{"formula": "reaction Ir(MeCp)(chd)* → Ir(MeCp)* + chd* on Ir(211) precovered with 5.5 H per nm²", "case": "1.82 nm² cell, chd: 1,3-cyclohexadiene", "xc": "rev-vdW-DF2", "remark": "this method missed its lab check on clean surfaces' barriers; an adsorbate's ring lies on the surface, and has nearly left its metal", "transition-state energy relative to the adsorbed reactant [eV]": 0.35}